Crystal, Symmetry, System, Method, Remark, Result
Rh8Sr3B6, Fmmm, "neutral Rh vacancy (V_Rh) (site 1 of 3), 34-atom supercell, elemental reference states", r²SCAN+SOC, doubtful: it includes the strain energy of another functional's geometry, formation enthalpy 3.37 eV
Ga4InAs5, I-4m2, -, DFT (PBEsol), -, volume per atom 23.7 Å³ per atom
(001) CaLiAs surface, P4/nmm, 13.7 Å slab, DFT (PBEsol), -, electron affinity (EA) 1.74 eV
MnCrSe4, P2/m, "ultrathin sheet, 2-layer", hybrid DFT (HSE06), -, work function Φ 6.04 eV
Ta6Hf2SiGe3, C2, -, SevenNet-0 (machine-learned potential), -, VRH shear modulus G 49.99 GPa; Young's modulus (Voigt–Reuss–Hill average) 137.9 GPa; max. Γ phonon freq. (computed cell) 318.3 1/cm; formation energy referenced to the Fmm2 phases of HfTa3Si2 and HfTa3Ge2 3.079 meV per atom; VRH Poisson's ratio 0.379; polycrystalline longitudinal sound velocity 4.385 km s⁻¹
Sc5CCl8, C2/m, "I dopant on a Cl site (I_Cl) (site 2 of 4), sublattice concentration 1/16", DFT (PBEsol), -, mean density of states in a window of roughly ±0.4 eV centred on EF 0.347 states/eV per atom
Mo3NbS8, Cm, -, DFT (r2SCAN), doubtful: it includes the strain energy of another functional's geometry, formation enthalpy -1.05 eV atom⁻¹
Pb5Se2Te3, I4/mmm, -, DFT (PBEsol), -, volume per atom 31.5 Å³ per atom